crystal  symmetry  case  method  remark  result
pair of neutral Zn and Lu atoms in vacuum  -  lowest state identified, negative values mean the lutetium end is negative  scalar-relativistic r²SCAN  -  dipole moment at R = 0.35 Å -1.59 D; dipole moment at R = 0.4 Å 2.15 D; dipole moment at R = 0.45 Å 2.18 D; dipole moment at R = 0.5 Å 1.55 D; dipole moment at R = 0.6 Å 3.05 D; dipole moment at R = 0.7 Å 3.64 D
Si4O5N2/Si(001) interface  -  Si dangling bond (backed by three Si, a model of the Pb1 centre) near the interface, 1.0 Å into the Si from interface 2, total charge +1, reaction: Si-H + H in a bond of the channel → bare Si + H2  HISS  one path at one site in one model; the H2 is bound to the site; the reactants have a lower arrangement; the same calculation in HSE06 missed its lab check  energy of the reaction's starting structure, taking an isolated uncharged dangling bond plus free H2 plus a hole at the silicon valence-band top as zero -0.37 eV
Pt(111) bearing 3.7 terrace O per nm²  -  etch step *PtO + *O → PtO2(g) (the Pt is an adatom, and takes O from the terrace), A = 1.07 nm² per surface cell  transition-state theory on rev-vdW-DF2//r²SCAN+rVV10  not checked against measurements; its electronic state is in doubt; the path was followed in a higher electronic state; the products lie above the transition state  log10 of the rate coefficient for barrier crossing in s⁻¹ at 25 °C 2.9; log10 of the rate coefficient for barrier crossing in s⁻¹ at 250 °C 7.3; log10 of the rate coefficient for barrier crossing in s⁻¹ at 600 °C 9.7
vacuum-separated Hf0.5Zr0.5O2 (110) slab containing 12 cation planes and constructed from the non-centrosymmetric orthorhombic structure (space group Pca2_1)  -  polar axis along c, alternating Hf and Zr planes, clean surfaces  r²SCAN on r²SCAN+rVV10 geometries  not checked against measurements  surface formation energy (mean of both faces) 1.73 J/m²; excess energy over the monoclinic bulk crystal (space group P21/c) 385.7 meV per cation; parent bulk phase energy with the monoclinic (P21/c) bulk set to zero 55.3 meV per cation; size of the vacuum-level shift from one face to the other 0.01 eV
gaseous SnMe2F2⁺  -  doublet, cation of: difluorodimethyltin  ωB97X-D3(BJ)  -  stockholder (Hirshfeld) charge on Sn 0.92 e; least positive methyl ligand charge (Hirshfeld) 0.18 e; most positive Hirshfeld partial charge among the CH3 ligands 0.34 e; Hirshfeld partial charge on each fluorine atom -0.22 e; spin population (Hirshfeld) of the tin atom 0.16; lowest net spin N_α − N_β on one Me ligand (Hirshfeld partitioning) 0.10
a-HfO2 (6.7 OH/nm²)  -  reaction O-H* + HfCp(NMe2)3 → O-Hf(C5H5)(NMe2)2* + HNMe2 (HfCp(NMe2)3 = (cyclopentadienyl)tris(dimethylamido)hafnium) at a full inhibitor layer of butanethiol (bound by BuSH + OH* → C4H9S* + H2O; 3.3 per nm²), less one molecule per cell,, slab cell with a surface area of 1.19 nm²  HSE06-D3(BJ)//r²SCAN+rVV10  not checked against measurements; one patch of a glass that a learned potential made  ΔE_rxn (separated reactants → adsorbed products) -1.19 eV
alpha-Al2O3  R-3c, No. 167  O_i-Ga_Al, q = 0, point group C1  HSE06 at r²SCAN's lattice  -  O-O bond distance at the defect site 1.427 angstrom
Ni in place of one Si atom 3.5 Å below the Ni-terminated δ-Ni2Si(100) surface  -  unit cell with b < a < c  rev-vdW-DF2  this method missed its lab check on pure metals; the clean slab may be magnetic  substitution energy relative to bulk Si and ferromagnetic bulk Ni 1.79 eV
a free-standing (-111) film of 4 cation layers cut from monoclinic (P21/c) ZrO2  -  bare  r²SCAN+rVV10  not checked against measurements  cation interlayer distance d_1,2, counted from the surface and averaged over the two sides of the slab 3.178 angstrom; cation interlayer distance d_2,3, counted from the surface and averaged over the two sides of the slab 3.169 angstrom
F-terminated Si(111) with one F per top-layer Si atom  -  etch step (*Si)3SiF + CF2(g) → (*Si)2SiF-CF2-*Si (CF2 inserting into the Si-Si back bond), A = 1.15 nm² per surface cell  ωB97M-V//r²SCAN+rVV10  not checked against measurements  E_ads before reaction (negative = bound) -0.20 eV; energy change from the separated reactants to the product -1.04 eV
amorphous InGaZnO4  -  In atom (bonded to 5 O; 2.76 Å from the defect) at an O vacancy holding one H (charge -1; as H on metal; the missing O was bonded to 2 In and 1 Ga; nearest metals Ga at 2.1 Å, Ga at 2.3 Å, In at 2.6 Å, In at 2.8 Å and In at 3.5 Å)  LAK on r²SCAN geometries  such values missed their lab check, which had only other elements; a learned potential made the glass; it may ionize in a larger cell; metals trap two of the electrons, and in HSE06 such forms are almost never as stable as charge +1  ¹¹⁵In nuclear quadrupole coupling constant (C_Q) 299 MHz
single O vacancy in the near-interface region of an amorphous Al2O3/(-201)-oriented β-Ga2O3 structure  -  at a depth of 5.4 Å in amorphous Al2O3 from interface 2, 3-fold coordinated by Al  HSE06 hybrid DFT  one site in one model; one charge is only metastable; not converged with the cell's size; a lower structure may be missing; this method missed its lab check; includes rebonding  vertical level above valence band of β-Ga2O3 (charge +1 to +2) 2.03 eV; E_rel (q: +1 → +2, after the vertical transition) 2.75 eV; ΔQ between the relaxed geometries of charge states +2 and +1 11.9 amu^½ Å
interstitial oxygen in amorphous indium gallium zinc oxide (In:Ga:Zn = 1:3:2)  -  site relaxing to a peroxide at q = 0, first O: d(O–Ga) = 1.87 Å, d(O–Zn) = 2.06, 2.44 Å, second O: d(O–Zn) = 1.94, 1.99 Å, E_F = E_CBM, μ_O = ½E(O2)  r2SCAN meta-GGA  a learned potential made the glass; not checked against measurements, and a related check on crystals missed; one site in one model  E_f (q = 0) 0.90 eV; E_f (q = -2) -0.91 eV
gas-phase reaction AlH2(NHtBu) → AlH2 + NHtBu  -  -  a collision-limit estimate on r²SCAN-D4//PBE0-D3(BJ)  not checked against measurements  log₁₀ of the upper-bound high-pressure-limit rate coefficient in s⁻¹ at 200 °C -25.2; log₁₀ of the upper-bound high-pressure-limit rate coefficient in s⁻¹ at 300 °C -17.5; log₁₀ of the upper-bound high-pressure-limit rate coefficient in s⁻¹ at 400 °C -12.1
zinc-blende Ge0.5Si0.5  -  Ca_Si, ordered cell, q = 0, Ca relaxed off-site  DFT (PBEsol)  rough, as its electronic state depends on the k-points; rough, as it relaxed to another structure than r2SCAN's; that move may be an artifact of one k-point; rough, as its distortion may be an artifact of one k-point  closest Ca···Ge contact distance among Ge atoms adjacent to Ca or to its site before relaxation 2.85 angstrom; interatomic distance from Ca to each of its 2nd to 3rd nearest Ge among the neighbours of Ca and of its original site 2.88 angstrom; distance r(Ca–Ge) to the 4th nearest Ge (counting atoms neighbouring Ca or its site before relaxation) 2.92 angstrom; d(Ca–Si) for the 2 closest Si neighboring Ca or its starting site 3.18 angstrom
a-SiO2 (4.1 OH/nm²)  -  reaction O-H* + Ru(tmm)(CO)3 → O-Ru(CO)3(tmm·H)* (Ru(tmm)(CO)3 = tricarbonyl(trimethylenemethane)ruthenium) at a full inhibitor layer of 2,2,6,6-tetramethyl-3,5-heptanedione (enol) (bound by Hthd + OH* → C11H19O2* + H2O; 1.4 per nm²), slab cell with a surface area of 1.45 nm²  r²SCAN+rVV10  not checked against measurements; an unconfirmed saddle; one patch of a glass that a learned potential made; the reference layer relaxed to a lower form; the slab has a lower form  transition-state energy relative to the separated reactants 1.53 eV; barrier height measured from the adsorbed state 2.08 eV; TS energy on the inhibited surface relative to that on the uninhibited surface, each at its best site 1.36 eV